Simulation summary

- a shorted capacitor of wurtzite Zn0.67Mg0.33O (0001) between W-ended WN(0001) electrodes, 8 cation planes thick, ordered alloy with zigzag chains of the rarer cation, NiAs-type WN strained to fit the film, single domain: LDA on r2SCAN+rVV10 geometries (remark: the same calculation in HSE06 missed its lab check; an interface reacted; carriers spilled into the film in r2SCAN+rVV10, so barriers and fields reflect a pinned band edge, not the interface) Φn (P pointing away from the interface) -0.68 eV, electron barrier Φe at the interface with positive bound polarization charge -0.84 eV, p-type Schottky barrier with polarisation pointing away from the interface 2.34 eV, hole injection barrier at the electrode to which the polarization points 2.50 eV